According to SevenNet-l3i5+D3(BJ) (machine-learned potential), GeScSbSe [No. 156] has a V/N of 28 Å^3/atom.